Computed values

According to r2SCAN, La₂GaAl [P2₁/m] has a DOS at the Fermi level of 0.68 per eV per atom.

According to r2SCAN, Zr₂CuAl₅ [Pbam] has a DOS at the Fermi level of 0.26 per eV per atom.

According to r2SCAN, V2CuZn [Pmma] has a DOS at the Fermi level of 0.55 per eV per atom.

At the r2SCAN level, Nb₄Co₂In₅ [P2/m] shows a DOS at the Fermi level of 0.35 per eV per atom.